Within RPBE ΔSCF on r²SCAN+rVV10 geometries, a surface Ni atom (bonded to H and 9 Ni; level with the adsorbate-free surface's top heavy atom; one of 2 alike) beside reacted EtSH (split into C2H5S (on Ni) and H (on Ni)) on clean Ni(111) (θ = 1.20 nm⁻²) (remark: its lab check passed, but had no case like this; other products may be lower; about the mean of a spin-split line) is found to have an E_B(Ni 2p3/2) − E_B(substrate Ni 2p3/2) of -0.18 eV.

A Ni atom (in C5H5Ni; bonded to 5 C, and to N of the surface) of reacted NiCp2 (split into C5H5Ni (on N) and C5H5 (on Ti)) on bare TiN(100) surface (θ = 0.86 nm⁻²) was studied in r²SCAN ΔSCF on r²SCAN+rVV10 geometries (remark: not checked against measurements; other products may be lower; less sure for a transition metal in a compound), where its Ni 2p3/2 BE shift from Ni with 4 bonded C neighbors in Ni(CO)4 vapor (WF of the adsorbate-free surface added) equals -6.41 eV, its initial-state Ni 2p3/2 binding energy shift (vs. Ni bound to 4 C in gaseous Ni(CO)4, work function of the adsorbate-free surface added) equals -3.64 eV and its final-state (FS) term of the Ni 2p3/2 CLS (ref. Ni bound to 4 C in Ni(CO)4 gas, adsorbate-free surface WF added) equals -2.77 eV.

Within PBEsol ΔSCF on r²SCAN+rVV10 geometries, a surface Ni atom (bonded to 5 Si, and to I of the adsorbate; level with the adsorbate-free surface's top heavy atom) beside intact adsorbed SiI4 on clean NiSi(010) surface (indexed in Pnma with b as the shortest axis) (θ = 0.89 nm⁻²) (remark: its lab check passed, but had no case like this; the thin slab distorts; the surface is metastable, as it has a lower form; partly dissociated, with a bond stretched by over 18%; at best metastable, as a reacted form is lower) is found to have an E_B(Ni 2p3/2) − E_B(substrate Ni 2p3/2) of -0.89 eV.